DFT results

(10-10) wurtzite indium nitride surface, terminated by InN over InN
functional: r²SCAN
surface formation energy: 1.45 J/m2

yttrium fluoride (Pnma), Cr diffusing interstitially, orthorhombic, q = 0, unpaired electrons: 4
functional: HSE06
ΔEm ([0 1 0] direction): 0.32 eV

(100) C1 Co3 Sc1 surface (Pm-3m), terminated by ScCo over Co2C and, on the other side, terminated by Co2C over ScCo
functional: r²SCAN
mean surface excess energy per unit area: 2.23 J/m2
mean direction-averaged surface stress (tensile positive): 3.4 N/m

NdOs2Si2 (I4/mmm), (001) surface, ending in half a plane of Nd over Si
functional: r²SCAN
surface formation energy: 1.58 J/m2